| compound | space group | case | method | remark | result | measured |
|---|---|---|---|---|---|---|
| gray selenium | - | - | r2SCAN+D3(BJ) | - | hole mass (harmonic mean over directions) 0.396 m_e | hole mass 1.4 m_e (trigonal, density-of-states) |
| bismuth trisulfide | - | two-dimensional structure, biaxial in-plane strain ε = -2% | PBEsol+D3(BJ) | - | electron affinity 4.22 eV | - |
| Ta2NbWC4 | P-6m2 | -1% biaxial strain in the (0001) plane | DFT-r2SCAN | - | volume 11.1 Å³ per atom | - |
| Pb3SnTi2O9 | P4/mmm | - | DFT-r2SCAN | - | mean electron mass 0.75 electron masses | - |
| Pb3SnO4 | Pm, No. 6 | under biaxial strain of -2% in the (001) plane | DFT (LDA) | doubtful: the k-points may have missed a band edge, or a crossing of bands | mean electron mass 0.28 electron masses | - |
| ordered Cd0.5Zn0.5S0.5Se0.5 | Pmm2, No. 25 | - | DFT-PBE | - | lattice constant a 4.075 Å; lattice constant b 4.123 Å; lattice constant c 5.885 Å; density 4.850 g/cm³; mean distance to the nearest neighbour 2.463 Å; shortest distance from Se to its first shell of neighbours 2.487 Å | - |
| ordered AlAs0.5Sb0.5 | R3m, No. 160 | uniaxial [11-20] strain of +2% | PBE0 | - | theoretical smallest direct gap 1.600 eV | - |
| TiVO4 | Cmmm, No. 65 | cell parameters taken from TiNbO4 | DFT-PBE | - | mean distance to the nearest neighbour 1.966 Å; mean distance from the V site to its 6 nearest neighbours 1.991 Å | - |
| ordered AlP0.25As0.75 | R3m, No. 160 | - | DFT (LDA) | - | volume 21.7 Å³ per atom | - |
| CuScS2 | Pmn2_1, No. 31 | - | DFT-PBE | - | density 3.400 g/cm³; mean distance to the nearest neighbour 2.344 Å; lattice constant a 4.028 Å; lattice constant b 7.571 Å; lattice constant c 5.529 Å; mean distance from the Sc site to its 4 nearest neighbours 2.470 Å | - |
| LiInTi2O6 | R3, No. 146 | - | SevenNet-0 (machine-learned potential) | - | lowest optical phonon at the zone centre (negative if imaginary) 164.1 cm⁻¹ | - |
| Al2NP | R3m, No. 160 | biaxially strained by +1.5% in the (0001) plane, cell otherwise fixed | DFT-r2SCAN | - | theoretical band gap 0.00 eV | - |
| LaCrSb3 | Pbcm | - | SevenNet-l3i5 (machine-learned potential) | - | energy of formation -0.53 eV per atom | - |
| GaGe2SbTe5 | P3m1, No. 156 | - | rev-vdW-DF2 | - | density of states within about 0.2 eV of the Fermi level 0.279 states/eV per atom | - |
| Sn2PO4Cl | Ama2, No. 40 | under biaxial strain of +0.8% in the (001) plane | DFT-PBEsol | - | longest distance from O to its first shell of neighbours 1.569 Å; strain normal to the (001) plane -0.475 % | - |
| NbRh | P4/mmm, No. 123 | - | DFT-r2SCAN | - | density of states within about 0.2 eV of the Fermi level 0.795 states/eV per atom; mean Fermi velocity 6.253 10⁵ m/s | - |
| VWS2Se2 | P3m1, No. 156 | - | PBE+D3(BJ) | - | net moment 0.13 μB per atom | - |
| Ru4GeSi3 | Pm | on the lattice of Pt4GeSi3 | DFT-PBEsol | - | density of states within about 0.2 eV of the Fermi level 0.950 states/eV per atom | - |
| ordered Hg0.25Cd0.75S0.5Se0.5 | P3m1, No. 156 | - | HSE06@PBE | - | theoretical smallest direct gap 1.089 eV | - |
| W3S4Se2 | - | two-dimensional structure, biaxial in-plane strain ε = +1.2% | DFT-PBEsol | doubtful | hole mass (harmonic mean over directions) 0.419 m_e | - |
| Mn2CoNi | Pmmm | +2.25% biaxial strain in the (100) plane, other dimensions held | WC | - | net moment 0.27 μB per atom | - |
| In3ScO6 | R3 | -0.75% biaxial strain in the (0001) plane | DFT-PBE | - | energy relative to the unstrained cell 1.407 meV/atom; mean in-plane stress, positive in tension -2.272 GPa | - |
| TiSSe | - | two-dimensional structure | PBE+SOC | doubtful | work function 5.45 eV | - |
| chromium antimonide | Cmcm, No. 63 | - | MS2 | - | net moment 1.41 μB per atom | - |